| crystal | space group | theory | bulk modulus K [GPa] |
|---|---|---|---|
| cubic Zn2Ge | Fm-3m, #225 | PET-MAD-S 1.6 (machine-learned potential) | 69 |
| cubic In3HfN4 | Pm-3m, #221 | GGA-PBEsol | 184 |